Pd2Zn (I4/mmm); r2SCAN; average Bader volume per Pd atom 16.0 Å^3; average Bader volume per Zn atom 10.7 Å^3
Ni5AuSe8 (F-43m, No. 216); r2SCAN; DOS at the Fermi level 0.54 per eV per atom
PdPt2Cu2 (Cmmm); r2SCAN; interband imaginary permittivity ε″ at 3 eV 11; interband imaginary permittivity ε″ at 5 eV 5.1
K3Np2ZrS6 (C2/m, No. 12), Mössbauer hyperfine parameters of 237Np; r²SCAN+rVV10; isomer shift at Np nuclei (NpAl2 standard) 21 mm/s
K3Ce2PuSe6 (C2/m, No. 12); r²SCAN+rVV10; minimum Pu–Se interatomic distance 2.95 angstrom; minimum Ce–Se interatomic distance 2.99 angstrom; minimum K–Se interatomic distance 3.30 angstrom
Ba2CoTeO6 (Fm-3m); HSE06; max abs(m) in Co atomic spheres 2.65 μ_B
Sc3SbN2 (P6_3/mmc, No. 194); r2SCAN; real part of the dielectric constant at a wavelength of 633 nm -5.5; imaginary permittivity ε″ at 633 nm 9.3
Ca8IrPd2 (Cm, No. 8); r2SCAN; DOS at the Fermi level 0.53 per eV per atom
C7H5NO5Pb (P21/c); r²SCAN+rVV10; average Bader volume per N atom 13.8 Å^3; average Bader volume per H atom 4.2 Å^3; average Bader volume per Pb atom 21.7 Å^3; average Bader volume per C atom 8.1 Å^3; average Bader volume per O atom 16.2 Å^3
PtRhTe2 (Amm2, No. 38); r2SCAN; V/N 22.9 Å³/atom
Sc2IrPt (Fm-3m, No. 225); r2SCAN; DOS at EF with SOC 0.54 per eV per atom; atomization energy per atom with SOC 6.05 eV atom⁻¹
CaNbVO6 (P-31c, No. 163); r²SCAN shifted to the HSE06 gap; static index of refraction (electronic only) 2.26; clamped-ion dielectric permittivity ε(∞) 5.11; n at 589 nm 2.38; long-wavelength Δn 0.228; optical anisotropy Δn (589 nm) 0.278; constringence 13
Zr2Ti2Co2In5 (P2/m); r2SCAN; elastic stiffness constant C11 180 GPa; elastic stiffness constant C12 54.6 GPa; elastic stiffness constant C13 60.0 GPa; elastic stiffness constant C22 176 GPa; elastic stiffness constant C23 62.4 GPa; elastic stiffness constant C33 191 GPa
La4RuRh2 (C2/m); r2SCAN; V/N 25.7 Å³/atom
CaNi3B2 (P6_422, No. 181); r2SCAN; real part of the dielectric constant at a wavelength of 633 nm 1.2; imaginary permittivity ε″ at 633 nm 22
C7H9NO3 (P2_12_12_1, No. 19); r²SCAN+rVV10; electron effective mass along the a axis 20 mₑ; electron effective mass along c 39 mₑ
shandite-type Ni3Pb2Se2 (R-3m); r2SCAN; elastic stiffness constant C11 87.8 GPa; elastic stiffness constant C12 53.9 GPa; elastic stiffness constant C13 52.3 GPa; elastic stiffness constant C33 102 GPa; elastic stiffness constant C44 37.9 GPa; elastic stiffness constant C14 -4.2 GPa
Cu3CoCl2F6 (C2/m); r²SCAN+U; heat of formation -1.64 eV atom⁻¹
NbPd3 (P63/mmc); r2SCAN; product of resistivity and electron mean free path along the least favourable axis 24.1 ×10⁻¹⁶ Ω m²
RhIr2Zn (C2/m, No. 12), Mössbauer hyperfine parameters of 193Ir; r2SCAN; Ir isomer shift relative to Ir metal 0.18 mm/s
Fe2VBr8 (C2/m, No. 12); r²SCAN+U+rVV10 shifted to the HSE06 gap; static index of refraction (electronic only) 2.09; clamped-ion dielectric permittivity ε(∞) 4.36; n at 589 nm 2.44; long-wavelength Δn 0.270; optical anisotropy Δn (589 nm) 0.747; direct-transition absorption onset at α = 1 × 10⁴ cm⁻¹ 2.27 eV
MgNi5Zn4 (P4/mmm, No. 123); r2SCAN; product of resistivity and electron mean free path along the least favourable axis 12.7 ×10⁻¹⁶ Ω m²
SrScGe (P4/nmm, No. 129); r2SCAN; DOS at the Fermi level 0.12 per eV per atom
BaAgPuSe3 (Cmcm, No. 63); r²SCAN+rVV10; average Bader volume per Ag atom 20.3 Å^3; average Bader volume per Ba atom 27.1 Å^3; average Bader volume per Pu atom 21.1 Å^3; average Bader volume per Se atom 32.0 Å^3